monoclinic HfO2 (P2_1/c), complex of a substitutional N impurity at the O site and a substitutional Ti impurity at the Hf site, charge +2, spin 1/2, on the O site with 3 Hf at a mean 2.08 Å, about C1 symmetry, nucleus: Hf with 6 O at 2.04 to 2.23 Å and 1 N at 2.34 Å, 2.34 Å from the atom with the most spin by DFT-HSE06 (remark: hardly checked against measurements for such a metal; the isotropic part lacks core polarization) → isotropic component of the ¹⁷⁷Hf hyperfine tensor -11.1 MHz, ¹⁷⁷Hf anisotropic hyperfine parameter b (A∥ = a + 2b) -0.49 MHz